Crystal & Symmetry & System & Functional & Result \\
\hline
Mg2WFe & #216 & - & DFT-r2SCAN & crystallographic density D_x 7.74 g cm⁻³; energy above the convex hull of competing phases 523 meV per atom; atomization energy per atom 3.49 eV/atom; density of states at the Fermi level 0.30 per eV per atom \\
Li3S2 & R-3 & - & DFT-r2SCAN & crystallographic density D_x 1.67 g cm⁻³; energy above the convex hull of competing phases 119 meV per atom; atomization energy per atom 3.36 eV/atom \\
FeCoAl3 & #65 & - & DFT-r2SCAN & net magnetic moment μ 0.00 μB per atom \\
Nb10V7Ge3 & #12 & - & DFT-r2SCAN & net magnetic moment μ 0.00 μB per atom \\
AuGeSe3 & #129 & - & r2SCAN+rVV10 & ΔE_f -0.03 eV/atom \\
FeScSe3 & #2 & - & r2SCAN+rVV10 & cell volume per atom 24.0 Å^3/atom \\
LaMg2MnGaP4 & P21/m & - & r2SCAN+rVV10 & cell volume per atom 19.8 Å^3/atom \\
B4C & #9 & - & DFT-r2SCAN & net magnetic moment μ 0.00 μB per atom \\
InAsSe3 & #62 & - & r2SCAN+rVV10 & crystallographic density D_x 5.28 g cm⁻³; energy above the convex hull of competing phases 55 meV per atom; atomization energy per atom 3.11 eV/atom \\
Mn7Ge3 & #63 & - & r2SCAN+rVV10 & net magnetic moment μ 0.00 μB per atom \\
ZrTiO4 & C2/c & - & AFQMC on cohesion (with the RPA's size correction) & AFQMC cohesive energy 7.17 eV/atom; correlation share of E_coh 37 % \\
(10-10) Mn2Fe2Co surface & #166 & - & DFT-r2SCAN & E_surf 2.10 J m-2 \\
SrCu3Tc4O12 & Im-3 & - & r2SCAN+U & bulk modulus 226 GPa \\
Sr4CoPd3 & Amm2 & double counting: fixed, bands: r2scan, kelvin: 600 & r2SCAN+DMFT at 600 K with a fixed double counting & magnetic-ion contribution to the states at the poorer edge of the DMFT gap (0 if there is no gap or a wide band sets it) 0.00 % \\
Ti4Cr2InGe & #115 & double counting: fixed, bands: pbesol, kelvin: 600 & PBEsol+DMFT at 600 K with a fixed double counting, paramagnetic & gap in the paramagnetic DMFT spectral function 0.0 eV; DFT+DMFT mass enhancement factor 2.54; DMFT electronic specific heat coefficient per formula unit 73.5 mJ/(mol K²); long-time μ_loc (DMFT) 1.74 μ_B; instantaneous local moment from dynamical mean-field theory 2.75 μ_B \\
Al4Ge3 & Pnnm & - & DFT-r2SCAN & cell volume per atom 21.8 Å^3/atom \\